{"compound": "CrNi", "space_group": "P4/mmm", "method": "SOGGA11", "lowest zone-center optical phonon frequency (negative if imaginary) [1/cm]": 180.2}